Simulation summary

Q: What does r2SCAN+rVV10 give for MoTe<sub>2</sub>(001) [P2<sub>1</sub>/m]/Cu<sub>2</sub>SiS<sub>3</sub>(010) [Cc]?
A: The minimum atom–atom distance between film and substrate is 3.42 Å and the dipole-induced potential shift at the interface is 0.01 eV.

Q: What does r2SCAN+rVV10 give for Cu<sub>2</sub>GeTe<sub>3</sub>(010) [Imm2]/CuAlO<sub>2</sub>(01-12) [R-3m]?
A: The minimum atom–atom distance between film and substrate is 2.18 Å and the dipole-induced potential shift at the interface is 0.23 eV.

Q: What does r2SCAN+rVV10 give for Cs(111) [Im-3m]/Fe<sub>2</sub>O<sub>3</sub>(0001) [R-3c]?
A: The minimum atom–atom distance between film and substrate is 2.67 Å and the dipole-induced potential shift at the interface is -1.62 eV.

Q: What does r2SCAN+rVV10 give for I4/mmm In(110) on P42/ncm AuI(001)?
A: The minimum atom–atom distance between film and substrate is 3.54 Å and the dipole-induced potential shift at the interface is 0.05 eV.

Q: What does r2SCAN+rVV10 give for Sb<sub>2</sub>Te(0001) [P-3m1]/Pd<sub>3</sub>S(001) [Cmcm]?
A: The minimum atom–atom distance between film and substrate is 2.57 Å and the contact potential difference V<sub>CPD</sub> is 0.13 eV.

Q: What does r2SCAN+rVV10 give for NbN(100) [Fm-3m]/GdScO<sub>3</sub>(100) [Pnma]?
A: The minimum atom–atom distance between film and substrate is 2.06 Å and the dipole-induced potential shift at the interface is 0.15 eV.

Task: estimate the r2SCAN+rVV10 result for LaH<sub>2</sub>(110) [Fm-3m]/Tb<sub>2</sub>O<sub>2</sub>Te(103) [I4/mmm].
Answer: minimum atom–atom distance between film and substrate 2.31 Å and dipole-induced potential shift at the interface -1.13 eV

Q: What does r2SCAN+rVV10 give for FePd(001) [P4/mmm]/Gd<sub>3</sub>BiO<sub>3</sub>(100) [C2/m]?
A: The minimum atom–atom distance between film and substrate is 2.24 Å and the dipole-induced potential shift at the interface is 1.82 eV.

Q: What does r2SCAN+rVV10 give for Nb<sub>4</sub>AlC<sub>3</sub>(0001) [P6<sub>3</sub>/mmc]/Sb<sub>2</sub>Se<sub>3</sub>(100) [Pnma]?
A: The minimum atom–atom distance between film and substrate is 2.54 Å and the dipole-induced potential shift at the interface is -0.12 eV.

Task: estimate the r2SCAN+rVV10 result for RuAl(110) [Pm-3m]/Ag<sub>2</sub>O<sub>3</sub>(010) [Fdd2].
Answer: minimum atom–atom distance between film and substrate 1.71 Å and dipole-induced potential shift at the interface -1.34 eV

Q: What does r2SCAN+rVV10 give for Pd(111) [Fm-3m]/Ga<sub>7</sub>Te<sub>10</sub>(01-12) [R32]?
A: The minimum atom–atom distance between film and substrate is 2.34 Å and the dipole-induced potential shift at the interface is 0.31 eV.

Q: What does r2SCAN+rVV10 give for Fe(100) [Im-3m]/VN(100) [Fm-3m]?
A: The minimum atom–atom distance between film and substrate is 1.90 Å and the contact potential difference V<sub>CPD</sub> is 0.04 eV.

Task: estimate the r2SCAN+rVV10 result for Ni<sub>3</sub>N(10-11) [P6<sub>3</sub>22]/LaCuO<sub>2</sub>(11-20) [R-3m].
Answer: minimum atom–atom distance between film and substrate 1.88 Å and dipole-induced potential shift at the interface 1.80 eV

Task: estimate the r2SCAN+rVV10 result for MoO<sub>2</sub>(100) [P4<sub>2</sub>/mnm]/HfS<sub>2</sub>(0001) [P-3m1].
Answer: minimum atom–atom distance between film and substrate 2.99 Å and dipole-induced potential shift at the interface 0.54 eV

Q: What does r2SCAN+rVV10 give for LaPd<sub>3</sub>(100) [Pm-3m]/Cs<sub>2</sub>O(0001) [R-3m]?
A: The minimum atom–atom distance between film and substrate is 3.13 Å and the dipole-induced potential shift at the interface is 3.18 eV.

Q: What does r2SCAN+rVV10 give for Pm-3m Sc3InN(110) on P21/m HfS3(001)?
A: The minimum atom–atom distance between film and substrate is 2.53 Å and the dipole-induced potential shift at the interface is -1.74 eV.